At the r²SCAN+rVV10 level, Bi4O5Se (P-1) shows a ΔHf of -1.19 eV per atom.

At the DD-r²SCANH with spin-orbit coupling level, tetragonal BeGaBS4 (I-4) shows a DD-r2SCANH minimum direct gap minus fundamental gap of 0.10 eV.